{"formula": "AgCl(100) facet", "case": "top Ag atom (originally bonded to 4 Cl) carrying 1 acac (the surface has 1 Cl fewer), 1.81 nm² surface cell", "xc": "r2SCAN+rVV10", "remark": "the whole slab distorted, so it may not be the real surface", "q_Bader(Ag) [e]": 0.64, "total net charge on the ligands (Bader) [e]": -0.65, "Δz(Ag), outward positive [Å]": -0.24, "bond length from the Ag atom to its nearest bonded surface atom [Å]": 2.57, "CN of Ag to the surface (remaining bonds, excluding ligands)": 2}